Calculated properties

Compound	Space group	Case	Method	Remark	Conduction band minimum below the vacuum level [eV]	experiment
Ni1 Pt1 S4	P2/m, monoclinic	two-dimensional crystal, layer count 2	HSE06+D3(BJ)	-	5.43	-
Rb1 Se2 Ti1	C2/c, monoclinic	(001) surface plane, 11.0 Å thin film	GAM	-	3.81	-
ThRhSb	F-43m	(110) surface, 11.7 Å film	DFT (r2SCAN)	-	3.29	-
Ga1 P1	P4_2/mnm, tetragonal	(001) surface plane, 3.8 Å thin film	DFT-PBEsol	-	3.74	Ga1 P1 (cubic, F-43m): electron affinity 4 eV
Al1 As3 In2	C2, monoclinic	(100) surface plane, 6.3 Å thin film	r2SCAN+D3(BJ)	-	4.62	-
Pt3 S2 Se3 Te1	-	two-dimensional crystal	WC	doubtful	4.09	-
ordered Cd0.2Hg0.8Se0.4Te0.6	I-4m2, tetragonal	(100) surface plane, 6.8 Å thin film	r2SCAN+D4	-	4.48	-
Bi1 Br4 Te2	P-1, triclinic	two-dimensional crystal, layer count 2	HISS+SOC	-	5.73	-
Ba5SSe4	Immm	(100) surface, 6.9 Å film	GAM	-	2.50	-
Cd1 Pb4 Te5	C2/m, monoclinic	(100) surface plane, 7.7 Å thin film	vdW-DF	-	3.92	-
As1 Ga1 In1 N1	Cm, monoclinic	(010) surface plane, 9.2 Å thin film	rev-vdW-DF2	-	4.58	-
Cs4PtO4	-	(010) film, about 13 Å thick (on the ordered crystal's own axes), with S for the outermost O	DFT (r2SCAN)	-	3.68	-
Mg2Cd3Te5	C2	(100) surface, 10.2 Å film	DFT-PBEsol	-	4.04	-
Ag1 Bi1 S1 Te1	P4/nmm, tetragonal	(100) surface plane, 9.4 Å thin film	DFT-PBEsol	-	4.58	-
RbSbO2	C2/c	(001) surface, 9.3 Å film	BEEF-vdW	-	2.12	-
rhombohedral La2CoMnO6	-	(11-20) surface plane, 10.9 Å thin film	r2SCAN+rVV10	-	4.45	-
Cd1 In1 P1 Se1	-	(11-20)-oriented film, approximately 8 Å thick, indexed in the ordered unit cell, with As on the outermost P sites	HISS	-	3.70	-
cotunnite-type MnF2	Pnma, orthorhombic	(010) surface plane, 10.5 Å thin film	DFT (LDA)	not the ground state	4.44	-
Li2 O1	Pnma, orthorhombic	(010) surface plane, 6.2 Å thin film	DFT-PBEsol	-	1.24	-
B1 Ca1 N3 Sr2	P4/mmm, tetragonal	(110) surface plane, 5.2 Å thin film	r2SCAN+SOC	-	1.44	-
Cl2 Hg1 O2 Pb2	C2/m, monoclinic	(010) surface plane, 3.9 Å thin film	sX-LDA	-	3.12	-
O3 Sr1 Ti1	P2_1/m, monoclinic	(010) surface plane, 5.8 Å thin film	WC	-	1.06	O3 Sr1 Ti1 (Pm-3m): electron affinity 3.9 eV
wolframite-type MgMoO4	P2/c, monoclinic	(010) surface plane, 5.7 Å thin film	DFT (r2SCAN)	-	3.82	-
As1 Cu1 Se2	Pna2_1, orthorhombic	(100) surface plane, 3.8 Å thin film	DFT-PBEsol	-	4.24	-
In3Se2S2	C2/m	(110) surface, 14.8 Å film	BEEF-vdW	-	5.23	-
Al2BAs3	Imm2	(010) surface, 11.4 Å film	DFT (LDA)	-	4.11	-
ordered Si0.5Ge0.5	C2, monoclinic	(100) surface plane, 7.9 Å film with H-terminated surfaces	DFT (r2SCAN)	-	3.21	-
O1 Sn1	Pca2_1, orthorhombic	two-dimensional crystal, 1L	rVV10	-	2.79	O1 Sn1 (P4/nmm): electron affinity 3.8 eV (printed film about 4 nm thick, UPS)
BaAlSnH	P3m1	(11-20) surface, 4.6 Å film	hybrid DFT (HSE06)	-	3.00	-
laurionite-type BaHOCl	-	(010) surface plane, 9.5 Å thin film	hybrid DFT (HSE06)	-	0.94	-
Cl1 O2 Sb1 Sr1	P2_1/m, monoclinic	(010) surface plane, 4.2 Å thin film	hybrid DFT (HSE06)	-	2.71	-
Pb5 Se6 Sn1	Amm2, orthorhombic	two-dimensional crystal, layer count 2	hybrid DFT (HSE06)	doubtful	2.97	-